Compound  Functional  Remark  Formation energy relative to CH4(g), NH3(g) and H2(g) [eV]
N(CH3)2 on the Si-terminated (110) surface of Mo5Si3  RPBE//rev-vdW-DF2  the same calculation in rev-vdW-DF2 missed its lab check  1.82